[ωB97M-V//r2SCAN+rVV10] hydroxylated β-Ga₂O₃(010) with a terminal-OH coverage of 5.8 per nm² and a bridging-OH coverage of 5.8 per nm², reaction O-H* + Ga(acac)3 → O-Ga(acac)2* + Hacac (first ligand exchange), 1.37 nm² cell (remark: not checked against measurements; a bond of the adsorbed molecule has already changed; that state lies past the path's highest saddle): adsorption energy before reaction (negative if bound) = -1.47 eV
[r2SCAN+rVV10] slab of Ge(111) whose top-layer atoms are each capped with one H, etch step (*Ge)Ge(OH)3 + HF(g) → *GeH + GeF(OH)3(g) (HF breaking the last Ge-Ge back bond), 1.25 nm² cell (remark: not checked against measurements): reactant adsorption energy (negative if bound) = -0.64 eV, E_rxn (non-interacting products minus non-interacting reactants) = 0.12 eV, ΔE_rxn from isolated reactants to adsorbed products (before desorption) = -0.17 eV, energy required to desorb the volatile reaction product = 0.29 eV
[RPBE//r2SCAN+rVV10] β-Si₃N₄(0001) surface with 6.0 NH₂/nm² and 6.0 NH/nm², reaction N-H* + SiH3Me → N-SiH2Me* + H2 (first ligand exchange), 1.50 nm² cell (remark: not checked against measurements): reactant adsorption energy (negative if bound) = 0.13 eV, E_rxn (non-interacting reactants to non-interacting products) = -0.19 eV, E(adsorbed products before desorption) − E(separated reactants) = -0.17 eV, ΔE for desorption of the volatile product = -0.02 eV
[r2SCAN+rVV10] alpha-AlF₃ (011̄2), 6-fold coordinated site, ligand transfer F* + HBr → Br* + HF, which hands Br to a top Al atom (originally bonded to 6 F), 1.92 nm² cell (remark: not checked against measurements): adsorption energy before reaction (negative if bound) = -1.01 eV, energy of the separated products relative to the separated reactants = 0.38 eV, energy of reaction from the isolated reactants to the adsorbed products, without desorption = -1.21 eV, desorption energy of the gaseous reaction product = 1.59 eV
[RPBE//r2SCAN+rVV10] α-cristobalite SiO₂(101) surface with 4.9 single silanols/nm², etch step (*CH2)Si(CH3)3 + HCl(g) → *CH3 + SiCl(CH3)3(g) (HCl breaking the last Si-C back bond), 1.63 nm² cell (remark: not checked against measurements): reactant adsorption energy (negative if bound) = -0.01 eV, E_rxn (non-interacting products minus non-interacting reactants) = -1.32 eV, reaction energy from separated reactants to separated products at the most favorable site found = -1.36 eV, ΔE_rxn from isolated reactants to adsorbed products (before desorption) = -1.20 eV, energy required to desorb the volatile reaction product = -0.13 eV
[rev-vdW-DF2//r2SCAN+rVV10] (100) silicon with a 2×1 dimer reconstruction and every dimer atom singly F-terminated, etch step (*Si)2(*SiF)SiF + CF2(g) → (*Si)(*SiF)SiF-CF2-*Si (CF2 inserting into the Si-Si back bond), 1.18 nm² cell (remark: not checked against measurements): reactant adsorption energy (negative if bound) = -0.25 eV, reaction energy from separated reactants to product = -1.65 eV
[HSE06-D3(BJ)//r2SCAN+rVV10] amorphous HfF4, ligand transfer F* + BBr3 → Br* + BFBr2, which hands Br to a top Hf atom (originally bonded to 6 F), 1.39 nm² cell (remark: not checked against measurements; one site of one small amorphous model): adsorption energy before reaction (negative if bound) = -0.69 eV, energy of the separated products relative to the separated reactants = -0.54 eV, energy of reaction from the isolated reactants to the adsorbed products, without desorption = -0.76 eV, desorption energy of the gaseous reaction product = 0.22 eV
[RPBE//r2SCAN+rVV10] pristine AlN(112̄0), reaction Si2H6(g) → SiH3* + SiH3* (dissociative adsorption; SiH3 goes to the N atom and SiH3 to the Al atom) at two bonded surface atoms (bare Al and bare N), 1.07 nm² cell (remark: not checked against measurements): reactant adsorption energy (negative if bound) = -0.56 eV, reaction energy relative to the separated reactants = -1.00 eV
[rev-vdW-DF2//r2SCAN+rVV10] GaN(101̄0) clean surface, reaction NH3 → NH2* + H* (dissociative adsorption), 0.99 nm² cell (remark: not checked against measurements): adsorption energy before reaction (negative if bound) = -1.49 eV, reaction energy relative to the separated reactants = -1.51 eV, reaction energy for the lowest-energy site found, from separated reactants to product = -1.97 eV
[r2SCAN+rVV10] (111)B-oriented InAs with a clean 2×2 surface, reaction Zn(CH3)2(g) → ZnCH3* + CH3* (dissociative adsorption) at two atoms of one trimer (bare As and bare As), 1.92 nm² cell (remark: not checked against measurements): adsorption energy before reaction (negative if bound) = -0.53 eV